DFT results

compound, space group, system, method, result
Ag1 Al8 Ni6 Pt1, Cmmm, "neutral Ag_Ni defect (site 3 of 3), 32-atom cell, from the pure elements", DFT-r2SCAN, formation energy E_f 1.7 eV
C1 S1 Sc1 Y1 (11-20) surface, R3m, 5.3 Å film, DFT-PBEsol, surface energy per unit area 1.9 J/m²
Ir3 Zn2 (10-11) surface, R-3m, 9.4 Å film, DFT-r2SCAN, density of electronic states g(E) within roughly 0.2 eV on either side of the Fermi level 0.824 states/eV per atom
AlNbCN, P3m1, "(11-20) surface, 8.1 Å film", DFT-PBEsol, work function φ 3.7 eV
C1 Cr3 Ga1, Cmcm, -, MACE-MPA-0 (machine-learned potential), frequency of the lowest Γ-point optical mode (negative values denote imaginary frequencies) 91.85 cm-1
Cu1 Pd2 Sn1, P4/mmm, "neutral Cu_Sn defect, 32-atom cell", DFT-PBEsol, density of electronic states g(E) within roughly 0.4 eV on either side of the Fermi level 0.394 states/eV per atom
Ba1 Co1 O1 S1, P2_1/m, "La_Ba defect, 1 in 8", DFT-HSE06, cell length a 3.985 Å; b-axis length 6.053 Å; c-axis length 6.659 Å; mean dopant–neighbour distance over the 4 closest atoms 2.480 Å; per-atom volume change ΔV/V0 -1.725 %
YAu2Ga2, I4/mmm, "(100) surface, 6.0 Å film", DFT-r2SCAN, density of electronic states g(E) within roughly 0.2 eV on either side of the Fermi level 0.623 states/eV per atom
Al4 As4 Ga1 P1 (100) surface, Imm2, 8.0 Å film, HSE12s+SOC, theoretical lowest direct bandgap 1.877 eV
Lu5 Tl3, P6_3/mcm, "neutral V_Tl defect, 32-atom cell", DFT-PBEsol, density of electronic states g(E) within roughly 0.4 eV on either side of the Fermi level 0.965 states/eV per atom
Fe7Co, I4/mmm, -, MEAM (force field), frequency of the lowest Γ-point optical mode (negative values denote imaginary frequencies) 120.6 cm-1
InSbS, C2/m, "sheet, 2 layers", HSE06+D3, theoretical band gap 2.2 eV